When a neutral As vacancy (site 4 of 4) in Ga5PAs4 (Cm) (30-atom cell, from the pure elements) is calculated with r²SCAN+D3(BJ) (remark: doubtful: it includes the strain energy of another functional's geometry), the defect formation energy is 3.9 eV.
We ran PBE+D3(BJ) on a 2D sheet of FeS (P4/nmm, No. 129) (2L) (remark: doubtful) and found that its average distance from each atom to its closest neighbor is 2.158 Å, its height difference Δz between the highest and lowest atoms is 7.361 Å and its average layer-to-layer distance is 4.918 Å.